Calculated properties

Task: estimate the PBE+U result for Sr$_4$Mg$_3$CoF$_{16}$ (space group Cm).
Answer: largest spin moment on one atom 2.800 μB

Experiment gives Al (Fm-3m) a bulk modulus of 76 GPa (fcc).
Q: What does PBE+D3(BJ) give for Al (aluminum)?
A: The bulk modulus is 88 GPa.

Task: estimate the DFT-PBE result for ReSeTe (space group P$\bar{6}$m2).
Answer: density of states within about 0.2 eV of the Fermi level 0.892 states/eV per atom, spin polarisation near the Fermi level 11.10 % and largest spin moment on one atom 0.347 μB

Task: estimate the DFT-PBEsol result for TiTa (space group R$\bar{3}$m).
Answer: formation energy 0.15 eV per atom

Task: estimate the DFT-PBE result for MnRhCd$_2$ (space group Fm$\bar{3}$m) (at 3 GPa).
Answer: volume 16.7 Å³ per atom

Task: estimate the MACE-MPA-0 (machine-learned potential) result for BaCaZr$_2$O$_6$ (space group Fm$\bar{3}$m).
Answer: lowest optical phonon at the zone centre (negative if imaginary) -184.8 cm⁻¹

Q: What does DFT (r2SCAN) give for ZrTa$_2$C$_3$ (space group P$\bar{3}$m1)?
A: The density of states within about 0.2 eV of the Fermi level is 0.270 states/eV per atom.

Task: estimate the PBE0 result for In$_2$GaAlSb$_4$ (space group P$\bar{4}$m2) (+1% uniaxial strain along [001]).
Answer: calculated smallest direct gap 1.303 eV